Compound  Case  Method  Result
Re_2 cluster on graphene  lowest flat-lying form  r2SCAN+rVV10  shortest Re-Re bond length in the cluster 2.11 Å; nearest-neighbor distance to a surface C atom 2.23 Å; sum of the Bader charges of the cluster atoms 0.71 e; net Hirshfeld spin moment of the cluster 0.0 μB; adhesion energy relative to the free cluster frozen in its supported geometry (positive = bound) 1.48 eV
6-atom Re cluster on the bare α-Al$_2$O$_3$(0001) surface  lowest heaped or upright form  r2SCAN+rVV10  shortest Re-Re bond length in the cluster 2.39 Å; nearest-neighbor distance to a surface O atom 2.17 Å; sum of the Bader charges of the cluster atoms 0.04 e; net Hirshfeld spin moment of the cluster 2.1 μB; adhesion energy relative to the free cluster frozen in its supported geometry (positive = bound) 6.55 eV
Re_3 on single-layer WSe$_2$  lowest heaped or upright form  r2SCAN+rVV10  shortest Re-Re bond length in the cluster 2.16 Å; nearest-neighbor distance to a surface Se atom 2.41 Å; sum of the Bader charges of the cluster atoms 0.48 e; net Hirshfeld spin moment of the cluster 0.9 μB; adhesion energy relative to the free cluster frozen in its supported geometry (positive = bound) 3.18 eV
Re cluster with 4 atoms on W(110)  lowest flat-lying form  r2SCAN+rVV10  shortest Re-Re bond length in the cluster 2.49 Å; nearest-neighbor distance to a surface W atom 2.50 Å; sum of the Bader charges of the cluster atoms -1.40 e; net Hirshfeld spin moment of the cluster 0.0 μB; adhesion energy relative to the free cluster frozen in its supported geometry (positive = bound) 18.23 eV